| compound | symmetry | case | theory | remark | result |
|---|---|---|---|---|---|
| monoclinic ZrO2 | P2_1/c | complex of substitutional Cl on the O site and the O self-interstitial, most favourable atomic arrangement for each defect charge | hybrid DFT (HSE06) | the supercell may bias an open shell's anisotropy; not checked against measurements | ΔE_f (q = -2, E_F = E_VBM) at a hydrostatic volume change ΔV/V_0 = -1.5% 196 meV; ΔE_f (q = -2, E_F = E_VBM) at a hydrostatic volume change ΔV/V_0 = +1.5% -153 meV; change in defect formation energy at -2% biaxial strain in the (001) plane for charge state -2, with the Fermi level at the VBM 531 meV; change in defect formation energy at +2% biaxial strain in the (001) plane for charge state -2, with the Fermi level at the VBM -316 meV; change in defect formation energy at -1% strain under uniaxial stress along [100], charge state -2, Fermi level at the VBM 62 meV; change in defect formation energy at +1% strain under uniaxial stress along [100], charge state -2, Fermi level at the VBM -52 meV |
| wurtzite ZnO | P6_3mc | substitutional N on the O site, most favourable atomic arrangement for each defect charge | hybrid DFT (HSE06) | not checked against measurements | formation energy relative to the unstrained crystal at -1.5% hydrostatic volume strain, defect charge 0 14 meV; formation energy relative to the unstrained crystal at +1.5% hydrostatic volume strain, defect charge 0 -22 meV; change in defect formation energy at -2% biaxial strain in the (001) plane for charge state 0 -17 meV; change in defect formation energy at +2% biaxial strain in the (001) plane for charge state 0 -107 meV; E_form(ε = -1%) − E_form(ε = 0), uniaxial σ ∥ [100], q = 0, lowest-energy orientation -7 meV; E_form(ε = +1%) − E_form(ε = 0), uniaxial σ ∥ [100], q = 0, lowest-energy orientation -20 meV |